Calculated properties

H_i in a-InGaZnO$_4$ (quench rate 270 K/ps), model 5 (168 atoms/cell) by HISS (remark: a learned potential made the glass; the activation energy is too high, to judge by measurements; the highest saddle's energy is only estimated) -> long-range migration barrier from the lowest-energy site, charge state +1 1.23 eV